DFT results

r2SCAN run on InGaZnO4 (amorphous, low density, 5.24 g/cm³), O atom (bonded to 2 In and 1 Zn at 1.93 to 2.15 Å), quenched sample no. 3, free of defects (remark: such values missed their lab check; a learned potential made the glass) finished: quadrupole coupling C_Q of ¹⁷O = 4.57 MHz, field-gradient asymmetry η = 0.38